## Mn$_2$GeO$_4$ in Pbam, #55
r²SCAN+U results
net magnetic moment μ: 0.00 μ_B/atom

## AgZn$_3$ in P$\bar{6}$m2, #187
r2SCAN results
net magnetic moment μ: 0.00 μ_B/atom

## TlFe$_3$(SO$_4$)$_2$(OH)$_6$ in R$\bar{3}$m, #166
r²SCAN+U results
remark: the magnetic order is undecided
net magnetic moment μ: 0.19 μ_B/atom

## Y5Ni2Bi in I4/mcm
r2SCAN results
net magnetic moment μ: 0.00 μ_B/atom

## Ba3CoO5 in I4/mcm
r²SCAN+U results
net magnetic moment μ: 0.00 μ_B/atom

## CoMn$_2$O$_4$ in I4$_1$/amd, #141
r²SCAN+U results
remark: the magnetic order is undecided
net magnetic moment μ: 0.00 μ_B/atom
expt.: CoMn2O4 (spinel): saturation moment per atom 0.014 μB (4 K)

## Mn2YGe2 in I4/mmm, tetragonal
r2SCAN results
net magnetic moment μ: 0.00 μ_B/atom

## TiFePt$_2$ in I4/mmm, #139
r2SCAN results
net magnetic moment μ: 0.67 μ_B/atom